DFT results

Formula  Space group  Case  Functional  Electronic DOS in a window of about ±0.4 eV centered on the Fermi energy [states/eV per atom]  Total spin moment per cell [μ_B]  Maximum atom-resolved spin moment [μ_B]  Maximum magnitude of the site-projected orbital moment [μ_B]
cubic EuFe₄P₁₂  Im-3  Cr dopant on a Fe site (Cr_Fe), 1 in 8  PBEsol+SOC  0.606  15.21  6.321  0.466